Simulation summary

SnPbSi<sub>2</sub>P<sub>2</sub>As<sub>2</sub> (space group Cm) by r2SCAN -> average volume per atom 20 Å³/atom